Formula, Space group, System, Theory, Remark, Result, experiment
Si₂CGe, Pm, -, PET-OMat-S (machine-learned potential), -, atomic volume 16.3 Å^3/atom, -
HfZr₂TiSe₈, P4̄m2, -, PBE, -, D_calc 6.117 g cm⁻³; mean distance to the closest neighbouring atom 2.664 angstrom; lattice parameter a 4.599 angstrom; c lattice constant 13.36 angstrom; mean distance between the selenium site and the 2 closest atoms 2.665 angstrom, -
NaCl-type BaS, -, +1% biaxial strain in the (001) plane, PBEsol, -, D_calc 4.297 g cm⁻³; mean distance to the closest neighbouring atom 3.171 angstrom; minimum first-shell distance around S 3.171 angstrom; maximum first-shell bond length around sulfur 3.213 angstrom; (001) out-of-plane strain -0.313 %, unstrained BaS (Fm-3m): density = 4.25 g/cm³
zinc-blende GaP, -, -, WC, doubtful: it includes the strain energy of another functional's geometry, ΔE relative to R3̄m -127.5 meV atom⁻¹, -